{"formula": "orthorhombic Rb2PdCl3I(110) slab", "sg": "Amm2", "case": "10.3 Å thin film", "xc": "WC", "CBM depth below vacuum [eV]": 3.9}
{"formula": "monoclinic Ca2MnBiO6(010) slab", "sg": "C2/m", "case": "5.6 Å thin film", "xc": "PBEsol", "remark": "not the ground state", "CBM depth below vacuum [eV]": 4.4}
{"formula": "monoclinic K3LaF6(010) slab", "sg": "C2/m", "case": "10.0 Å thin film", "xc": "r2SCAN", "CBM depth below vacuum [eV]": 1.6}
{"formula": "PtSe2", "case": "2D sheet", "xc": "optPBE-vdW", "CBM depth below vacuum [eV]": 4.5}
{"formula": "monoclinic In2B2PAs3(010) slab", "sg": "Cm", "case": "5.6 Å thin film", "xc": "LDA", "CBM depth below vacuum [eV]": 5.0}
{"formula": "Mo3S5Te", "case": "sheet", "xc": "HSE06", "remark": "doubtful", "CBM depth below vacuum [eV]": 3.5}
{"formula": "monoclinic CaV2O6(110) slab", "sg": "C2/c", "case": "14.0 Å thin film", "xc": "r2SCAN", "CBM depth below vacuum [eV]": 3.8}
{"formula": "Cu2SiS3", "sg": "Cmc21", "case": "(110) surface, 16.3 Å film", "xc": "LDA", "CBM depth below vacuum [eV]": 4.0}
{"formula": "Tl2Cu2SnSe4", "sg": "Fmm2", "case": "(110) surface, 8.0 Å film", "xc": "PBEsol", "CBM depth below vacuum [eV]": 4.5}
{"formula": "Al2BP3", "case": "(100) film, about 7 Å thick (on the ordered crystal's own axes), with Sb for the outermost P", "xc": "TASK", "CBM depth below vacuum [eV]": 4.5}
{"formula": "rhombohedral Sr2AsI(11-20) slab", "sg": "R-3m", "case": "9.1 Å thin film", "xc": "HSE06", "CBM depth below vacuum [eV]": 2.2}
{"formula": "trigonal Hg2ZnSe3(11-20) slab", "sg": "P3m1", "case": "8.4 Å thin film", "xc": "PBEsol+D3(BJ)", "CBM depth below vacuum [eV]": 4.6}